We ran r²SCAN+rVV10 on a surface C atom (bonded to 3 H, and to F of the adsorbate; 0.9 Å below the adsorbate-free surface's top heavy atom) beside reacted XeF2 (split into Xe (with no bond to the surface), F (on Si) and CH3F (with CH3 from the slab, with no bond to the surface)) on (101) face of alpha-cristobalite SiO2 with 2.4 O-bound trimethylsilyl groups and 2.4 OH groups per square nanometre (coverage 0.61 per nm²) (remark: one of several forms of this termination; other products may be lower) and found that its bond length C-H is 1.09 Å and its bond length C-F (to the adsorbate) is 1.41 Å.
We ran LAK with a full core hole on r²SCAN geometries on an O atom (neighbours Ga at 1.86 Å (which has 4 O), Ga at 1.92 Å (5 O), Zn at 2.20 Å (5 O), In at 2.22 Å (6 O)) in InGaZnO4 with an amorphous structure (defect-free, quenched sample 3, 1 eV broadening, energy scale calibrated to ZnO's measured peak) (remark: not checked against measurements; a learned potential made the glass) and found that its peak cross-section of the O K-edge absorption (1st of 3 peaks) is 1.40 Mb, its peak cross-section of the O K-edge absorption (2nd of 3 peaks) is 0.90 Mb and its peak cross-section of the O K-edge absorption (3rd of 3 peaks) is 0.43 Mb.